Computed values

| Crystal | Space group | Functional | Remark | Result |
|---|---|---|---|---|
| ordered In<sub>0.2</sub>Ga<sub>0.6</sub>Al<sub>0.2</sub>Sb | Imm2 | DFT (r2SCAN) | - | average electron effective mass 0.03 m₀ |
| Au<sub>2</sub>Cu<sub>2</sub>In | C2/m | DFT (r2SCAN) | doubtful | ħω_p (directional average) 8.237 eV |